r2SCAN+U predicts that Ba1 Cr2 In1 O8 in #147 has a resistivity times mean free path along worst axis of 129 ×10⁻¹⁶ Ω m² and a spin polarisation of current of 100 %.

DFT-r2SCAN gives Ca2 Ga3 Ir2 Sn1 in #8 a colour CIELAB (L*) of 77, a colour CIELAB (a*) of 5, a colour CIELAB (b*) of 8 and a colour CIELAB (C*) of 10.

DFT-r2SCAN predicts that Al5 Co4 Mn1 in #123 has a net magnetic moment of 0.00 μB per atom.

r2SCAN+rVV10 gives CsLi2Br3 in Immm a quadrupole coupling size (Li) of 0.033 MHz and a highest NQR line (Li) of 0.018 MHz.

DFT-r2SCAN gives Ir2 La1 Ta1 Ti1 in #119 a unscreened plasma energy of free electrons of 3.96 eV, a least unscreened plasma energy over polarisations of 2.90 eV, a lowest plasmon of 13.11 eV, a sunlight absorbed by an opaque piece of 46 %, a daylight through a 10 nm film of 24 % and a width of hyperbolic range of 0.00 eV.

DFT-r2SCAN predicts that Ga1 Ru5 Y6 in #71 has a mean Bader basin volume (Y) of 14.7 Å³, a mean Bader basin volume (Ru) of 25.7 Å³ and a mean Bader basin volume (Ga) of 23.9 Å³.

DFT-r2SCAN predicts that F4 H2 Rb2 Si1 in #12 has a theoretical least direct gap of 7.09 eV.

DFT-r2SCAN predicts that Ba3 Ge2 Sn4 in #12 has a mean Bader basin volume (Ba) of 29.8 Å³, a mean Bader basin volume (Sn) of 36.8 Å³ and a mean Bader basin volume (Ge) of 31.3 Å³.

DFT-r2SCAN predicts that Sc3Rh2Ga4 in C2/m has an elastic constant (C44) of 44.2 GPa, an elastic constant (C55) of 69.0 GPa, an elastic constant (C66) of 55.0 GPa, an elastic constant (C15) of -22.4 GPa, an elastic constant (C25) of -30.5 GPa and an elastic constant (C35) of -9.1 GPa.

r2SCAN with spin–orbit coupling gives Cs3 Ge1 Se3 in #15 a valence spin splitting of 0.00 meV, a valence spin splitting coefficient α of 0.00 eV Å, a conduction spin splitting of 0.00 meV and a conduction spin splitting coefficient α of 0.00 eV Å.

DFT-r2SCAN gives Al2 Mn1 Rh3 in #123 a plasma frequency of 3.84 eV, a rms Fermi velocity of 5.47 ×10⁵ m/s, a resistivity times mean free path of 20.4 ×10⁻¹⁶ Ω m², a lowest plasma frequency of 2.32 eV, a highest plasma frequency of 4.41 eV and a resistivity times mean free path along best axis of 15.9 ×10⁻¹⁶ Ω m².

DFT-r2SCAN gives ScTi2ZnC in P4/mmm an electrons per atom (filled shells, Sc 3d) of 2.0, a band centre from the Fermi level (filled shells, Sc 3d) of -1.90 eV, an electrons per atom (filled shells, Ti 3d) of 2.9, a band centre from the Fermi level (filled shells, Ti 3d) of -1.74 eV, an electrons per atom (filled shells, Zn 3d) of 9.9 and a band centre from the Fermi level (filled shells, Zn 3d) of -6.71 eV.